Simulation summary

| formula | case | theory | remark | result |
|---|---|---|---|---|
| hydroxylated monoclinic HfO2(001), with 7.6 bridging OH per nm² | reaction O-AlMe2* + H2O → O-AlMe(OH)* + CH4 (co-reactant's ligand exchange; following O-H* + AlMe3 → O-AlMe2* + CH4; the grafted Al is bonded to two O and one OH of the surface), 1.06 nm² cell | HSE06-D3(BJ)//r²SCAN+rVV10 | - | computed gap of the thin slab with its surface states (before the step) 4.78 eV; highest occupied level of the slab (before the step, relative to vacuum) -6.77 eV; lowest unoccupied level of the slab (before the step, relative to vacuum) -1.99 eV; computed gap of the thin slab with its surface states (after the step, with any gaseous product gone) 5.16 eV; highest occupied level of the slab (after the step, with any gaseous product gone, relative to vacuum) -7.19 eV; lowest unoccupied level of the slab (after the step, with any gaseous product gone, relative to vacuum) -2.03 eV |
| BH3 on the hfac-covered Rh(111) surface (1.3 hfac nm⁻²) | 1.57 nm² cell, hfac: hexafluoroacetylacetonate | optB88-vdW//rev-vdW-DF2 | the same calculation in rev-vdW-DF2 missed its lab check on clean surfaces | adsorption energy (negative if bound) -2.50 eV |
| NH2/NH-terminated β-Si3N4(0001) (6.0 NH2 nm⁻², 6.0 NH nm⁻²) | band of the rock of NH2 bonded to Si (mixed with the bend of CH bonded to two C and Ru; 2 modes per cell) at the reacting site after the step N-H* + RuCp2 → N-Ru(C5H5)* + CpH, computational cell 1.5 nm² in area | HSE06-D3(BJ) | not checked against measurements; the product may have lower forms | infrared intensity (per cell, field normal to the surface) 35 km/mol |
| clean Cu(100) surface | O atom (bonded to 2 H, and to Cu of the surface) of intact adsorbed H2O, surface coverage 0.99 nm⁻² | RPBE ΔSCF on r²SCAN+rVV10 geometries | not checked against measurements | core-level O 1s binding-energy shift (relative to O bonded to 2 H in gaseous H2O, after adding the adsorbate-free surface's work function) -2.24 eV |
| Ga vacancy near the Al2SiO5/GaN(0001) interface | GaN side of interface 2, the N-face (000-1) of GaN facing Al2SiO5, 1.5 Å in, 4 N neighbours | HISS | one site in one model; the defect moves or rebonds away from this site; includes a wider rearrangement of the stack; not converged with the cell's size; the same calculation in HSE06 missed its lab check | transition level above valence band of GaN (+4/+3) 0.97 eV; transition level above valence band of GaN (+3/+2) 1.64 eV |
| V_O–F complex near the SiO2/polar GaN interface | N-face (000-1) GaN/a-SiO2 interface 2, 1.4 Å into the SiO2 | HISS | one site in one model; includes a wider rearrangement of the stack; not checked against measurements | binding energy (positive if bound) relative to a free F atom (Fermi level at the VBM of GaN) 2.46 eV; binding energy (positive if bound) relative to a free F atom (Fermi level at mid-gap of GaN) 4.49 eV |
| bare RuAl(110) | intact adsorbed phenol, coverage 1.00 per nm² | r²SCAN on r²SCAN+rVV10 geometries | - | work function with the adsorbate 3.92 eV |
| a Se vacancy with added N near the interface of amorphous Al2O3 on monolayer WSe2 | 1.6 Å into the monolayer WSe2 from interface 1 | r²SCAN+rVV10 | one site in one model; includes a wider rearrangement of the stack; not checked against measurements | binding energy (positive if bound) relative to a free N atom (charge 0 before and after) 6.63 eV; binding energy (positive if bound) relative to a free N atom (charge -1 before and after) 7.40 eV; binding energy (positive if bound) relative to a free N atom (Fermi level at the VBM of monolayer WSe2) 6.63 eV; binding energy (positive if bound) relative to a free N atom (Fermi level at mid-gap of monolayer WSe2) 7.04 eV; binding energy (positive if bound) relative to a free N atom (Fermi level at the CBM of monolayer WSe2) 7.40 eV |